TiWRu2 (P4/mmm), -4.5% biaxial strain in the (001) plane; DFT (r2SCAN); volume: 14 Å³/atom
CdNiCl₄ (C2/m, no. 12); DFT (LDA); mean electron effective mass: 2.58 m_e
magnesium titanate (P4mm, no. 99), at 15 GPa; GW (G₀W₀@PBE); calculated smallest direct gap: 4.680 eV; vs experiment: MgTiO3 (geikielite, R-3) at ambient pressure: band gap 3.7 eV
Pb2SSe (R-3m); DFT-PBE; volume: 28 Å³/atom
YIn₃ (Pm3̄m, no. 221), on the lattice of YTl3; DFT (r2SCAN); density of states within about 0.2 eV of the Fermi level: 0.444 states/eV per atom; shear modulus (Hill average): 19.94 GPa; Young's modulus (Hill average): 51.71 GPa; elastic constant C11: 70.77 GPa; elastic constant C12: 28.23 GPa; elastic constant C44: 19.09 GPa
In₃PAsSb (Imm2, no. 44); r2SCAN+D3(BJ) (remark: without LO-TO splitting); highest zone-center phonon frequency: 294 cm-1
CuZnO2 (Pmma); hybrid DFT (HSE06); calculated band gap: 0.0 eV
MgDy₄Mn (F4̄3m, no. 216); DFT-PBE; lattice constant a: 13.72 Å
CdCl2-type nickel chloride; hybrid DFT (HSE06); largest spin moment on one atom: 1.635 μB; vs experiment: ordered moment 2.11 μB (CdCl2 type, for Ni)
Ga3As2Sb (Imm2), +0.75% biaxial strain in the (001) plane; PET-OMat-S (machine-learned potential); energy relative to the unstrained cell: 0.778 meV/atom; mean in-plane stress, positive in tension: 0.653 GPa
Sn₃GeSSe₇, freestanding sheet, -1% biaxial strain in its plane; DFT-PBEsol; mean distance to the nearest neighbour: 2.599 Å; height between the outermost atoms: 3.332 Å; shortest distance from S to its first shell of neighbours: 2.406 Å; longest distance from S to its first shell of neighbours: 2.581 Å
Sr₂RuNbO₆ (I4/m, no. 87), -1.5% biaxial strain in the (001) plane; DFT-PBE; net magnetic moment: 0.1 μB/atom
PbSi₁₁ (Cm, no. 8); DFT-PBE; mean distance from the Pb site to its 4 nearest neighbours: 2.604 Å
Sr2PbHfO6 (Pmm2); MACE-MPA-0 (machine-learned potential); volume: 15 Å³/atom
Ag2Sb8O21 (C2/m); LAK; density of states within about 0.4 eV of the Fermi level: 0.152 states/eV per atom
Ba₃ZrTi₂O₉ (Cmmm, no. 65); MACE-MPA-0 (machine-learned potential); volume: 14 Å³/atom
AuMn₂FeO₄ (Pmmm, no. 47); DFT (LDA); volume: 10 Å³/atom
In₂Bi (P6/mmm, no. 191); DFT (LDA) (remark: doubtful); density of states within about 0.2 eV of the Fermi level: 0.431 states/eV per atom
Sn2SSe (R-3m); PET-OMat-S (machine-learned potential); shear modulus (Hill average): 22.76 GPa; Young's modulus (Hill average): 59.37 GPa; elastic constant C11: 81.30 GPa; elastic constant C12: 29.23 GPa; elastic constant C13: 42.55 GPa; elastic constant C33: 64.26 GPa
Mg3V2Ga (Fd-3m); DFT-PBE; volume: 19 Å³/atom
Hf3SnO8 (P-43m); DFT-PBE; density: 9.645 g/cm³; mean distance to the nearest neighbour: 2.073 Å; lattice constant a: 5.126 Å; mean distance from the Sn site to its 4 nearest neighbours: 1.994 Å
HfGeO4 (P-4m2), on the lattice of HfTiO4; r2SCAN+rVV10; calculated band gap: 1.3 eV
AuSbP₂O₇ (C2, no. 5); DFT (r2SCAN); calculated band gap: 2.3 eV
perovskite SrVO₃; DFT (r2SCAN); density of states within about 0.2 eV of the Fermi level: 0.289 states/eV per atom; spin polarisation near the Fermi level: 96.41 %; largest spin moment on one atom: 1.019 μB